Computed values

| Crystal | Case | Functional | Remark | Result |
|---|---|---|---|---|
| otherwise H-covered Si(001)-2×1, with its top layer of Ge | reaction GeH2* → Ge* + H2(g) (elimination from an adsorbed fragment; the group's H leaves with one of its own H atoms) bridging neighbouring atoms of two dimers in one row (Ge and Ge), 2.36 nm² cell | transition-state theory on r2SCAN+rVV10 | not checked against measurements; a lower path may exist | log10 of the rate coefficient for crossing the barrier, in s⁻¹, at 400 °C 2.2; log10 of the rate coefficient for crossing the barrier, in s⁻¹, at 600 °C 4.9; log10 of the rate coefficient for crossing the barrier, in s⁻¹, at 800 °C 6.6; log10 of the rate coefficient for crossing the barrier, in s⁻¹, at 1000 °C 7.8 |
| gas-phase negative ion formation via e⁻ + SeO2Cl2 → SeOCl2 + O⁻ | - | B2GP-PLYP-D3(BJ)//ωB97X-D3(BJ) | not checked against measurements | thermochemical onset at 0 K 0.76 eV |
| the gas-phase dissociative ionization e⁻ + PFBr2 → PFBr⁺ + Br + 2 e⁻ | - | PBE0-D3(BJ)//ωB97X-D3(BJ) | not checked against measurements | thermochemical onset at 0 K 11.48 eV |
| dissociation of adsorbed CCCC into 2 adsorbed C2 on Si-terminated IrSi(011) (lattice parameters b < a < c) | - | optB88-vdW//rev-vdW-DF2 | the same calculation in rev-vdW-DF2 missed its lab check | E_a from the adsorbed reactant 1.61 eV |
| gas-phase ion-pair formation e⁻ + SiCl2(NEtMe) → SiCl2⁻ + NEtMe⁺ (rearranged) + e⁻ | - | PBE0-D3(BJ)//ωB97X-D3(BJ) | not checked against measurements | thermochemical onset at 0 K 6.28 eV |
| a-InGaZnO4 (low density, 4.75 g/cc) | O atom (bonded to 1 In, 1 Ga and 1 Zn; to 1 In, 1 Ga and 2 Zn without the defect; 2.38 Å from the defect) at an O vacancy (charge +2; the missing O was bonded to 2 In and 1 Zn; nearest metals In at 2.5 Å, Zn at 2.6 Å, In at 2.7 Å, Ga at 3.3 Å and Ga at 3.6 Å) | LAK on r2SCAN geometries | such values missed their lab check; a learned potential made the glass; the structure isn't a minimum in HSE06; includes a lasting rearrangement of the glass | ¹⁷O quadrupolar coupling constant C_Q 3.70 MHz |
| 4H-silicon carbide | indium incorporated on the silicon sublattice (In_Si), in its lowest form at each charge | DFT-HSE06 | not checked against measurements | relaxation volume for q = -1, E_F at the VBM 10.6 Å^3; relaxation volume (charge state -1, electron reservoir at the CBM) 10.2 Å^3; dΔE_f/dε for (001) in-plane biaxial strain (positive in tension), q = -1, ε_F = 0 at the VBM -246 meV/%; strain coefficient of the formation energy for uniaxial stress along [100], tension positive, charge state q = -1, E_F = VBM -97 meV/% |
| IrFCl2 + Cl⁺ + 2e⁻ channel in the electron ionization of gas-phase IrFCl3 | - | CCSD(T)//ωB97X-D3(BJ) | not checked against measurements | thermochemical onset at 0 K 15.24 eV |